Calculated properties

crystal & space group & case & theory & remark & isotropic ⁴⁷Ti hyperfine coupling a [MHz] \\
\hline
rutile TiO2 & P42/mnm & interstitial H next to interstitial H, charge +1, spin 1/2, about C1 symmetry, nucleus: Ti with 6 O at 1.99 to 2.04 Å, with the most spin & PBEsol on HSE06 geometries & hardly checked against measurements for such a metal; this charge is never the stable one; much of the isotropic part may be the PAW potential's error; the orbital term is left out, and may be large & 11.7 \\